Simulation summary

BTa<sub>2</sub>W<sub>2</sub> (No. 63) by r2SCAN meta-GGA -> compression modulus 284 GPa
S<sub>4</sub>Tm<sub>3</sub> (No. 65) by r²SCAN+rVV10, for the best-conducting or the mean polarisation -> photon energy at which the imaginary part of the interband dielectric function reaches 1 (highest-conductivity polarization or polarization average) 3.33 eV, lowest plasmon resonance energy (max-conductivity or avg. polarization) 1.72 eV
SrLa2Nb2WO12 (C2/c), temperature: 600 by Boltzmann equation in r²SCAN -> average κ<sub>L</sub> (r2SCAN, 600 K) 1.18 W/m·K, lattice thermal conductivity along the least conductive direction at 600 K (BTE, r2SCAN) 1.13 W/m·K, lattice thermal conductivity anisotropy ratio κ<sub>max</sub>/κ<sub>min</sub> at 600 K (BTE, r2SCAN) 1.10, mean relative spectral width of the phonon modes at 600 K from Boltzmann transport theory at the r²SCAN level 7.64 %, coherence fraction κ<sub>C</sub>/(κ<sub>P</sub> + κ<sub>C</sub>) at 600 K from r2SCAN BTE calculations 63.30 %
BiKMg<sub>2</sub>Se (No. 63) by HSE06 hybrid DFT -> calculated E<sub>gap</sub> 1.88 eV